Calculated properties

r²SCAN+rVV10 predicts that Ge-doped tetragonal ZrO2 (P42/nmc) with 6.25% of the cation sites substituted (clamped to the polar phase's (111) plane at +1% biaxial strain, in its own lowest orientation, one quasi-random Zr30Ge2O64 cell) has an effective coordination number around Ge of 4.0, an average bond length of Ge of 1.799 Å, an effective coordination number around Zr of 6.4, an average bond length of Zr of 2.142 Å, an effective coordination number around O of 3.0 and an average bond length of O of 2.101 Å. r²SCAN+rVV10 predicts that Hf0.5Zr0.5O2 with the monoclinic P21/c structure and 6.25% cationic substitution by Ge (clamped to the polar phase's (001) plane at +3% biaxial strain, in its own lowest orientation, one quasi-random Hf15Zr15Ge2O64 cell) has an effective coordination number around Ge of 5.1, an average bond length of Ge of 1.902 Å, an effective coordination number around Hf of 6.4, an average bond length of Hf of 2.125 Å, an effective coordination number around Zr of 6.4 and an average bond length of Zr of 2.135 Å. r²SCAN+rVV10 predicts that Ge-doped tetragonal HfO2 (P42/nmc) with 18.8% of the cation sites substituted (stress-free, one quasi-random Hf26Ge6O64 cell) (remark: the tetragonal cell is distorted, and is tetragonal only on average) has an effective coordination number around Ge of 4.8, an average bond length of Ge of 1.851 Å, an effective coordination number around Hf of 6.2, an average bond length of Hf of 2.111 Å, an effective coordination number around O of 2.7 and an average bond length of O of 2.036 Å.